Calculated properties

atomic Br adsorbed on Si-terminated Mo3Si(110) precovered with 17.7 Si per nm² (1.35 nm² cell) was studied in rev-vdW-DF2 (remark: the search may have missed a lower arrangement of the layer), where its nearest surface Si distance from adsorbate Br equals 2.29 Å.